Computed values

compound & space group & functional & calculated VBM–CBM gap [eV] \\
\hline
Ca$_6$Zr$_5$TiF$_{36}$ & C2/m, #12 & PBE0 & 8.1 \\
Ba$_2$YBiO$_6$ & C2/m, #12 & r2SCANh & 3.7 \\